DFT results

| Compound | Case | Functional | Remark | Atoms-in-molecules (AIM) charge on the Y undergoing attack [e] | Bader effective charge of the departing O atom [e] | Atoms-in-molecules (AIM) net charge of the molecule's bromine [e] | AIM charge on the hydrogen atom being transferred [e] |
|---|---|---|---|---|---|---|---|
| a-Y2O3 | reaction Y-O + HBr → Y-Br + H-O of one molecule with one Y-O bond, site: 2.21 Å Y–O bond (typical), attacked Y CN 6 (O), leaving O with 4 Y neighbours at 100°, 104° and 123° to the bond, end point of the reaction | r2SCAN+rVV10 | a learned potential made the glass; other bonds change too; the molecule falls apart with no barrier; the attacked bond doesn't fully break | 2.16 | -1.43 | -0.76 | 0.62 |